First-principles data

We ran r2SCAN on ZnY₄Ge₃ [Pmm2] and found that its formation energy is -0.86 eV per atom.
When CsK2AgO [P4/mmm] is calculated with r2SCAN+rVV10, the formation energy is -0.61 eV per atom.
We ran r2SCAN on Pu₂AgO₈ [C2/m] and found that its formation energy is -1.82 eV per atom.
We ran r2SCAN on Rh5Ir [Cmmm] and found that its formation energy is -0.01 eV per atom.
When CaRbSbS₄ [P2₁/m] is calculated with r2SCAN+rVV10, the formation energy is -1.17 eV per atom.
We ran r2SCAN on Ca₅Sr₂Ba₄ [Pbam] and found that its formation energy is 0.02 eV per atom.
When BiSc₆Sb₂As₃ [C2/m] is calculated with r2SCAN, the formation energy is -1.29 eV per atom.
When ThCr2Si2-type Co₂ScSi₂ is calculated with r2SCAN, the formation energy is -0.72 eV per atom.
When PtIrRhTa [Pmmm] is calculated with r2SCAN, the formation energy is -0.71 eV per atom.
When Cu4CrTe4 [I-42m] is calculated with r2SCAN, the formation energy is -0.12 eV per atom.
We ran r2SCAN on ZrCeGe₂O₈ [I4̄m2] and found that its formation energy is -2.73 eV per atom.
When Y3O [P6322] is calculated with r2SCAN, the formation energy is -1.52 eV per atom.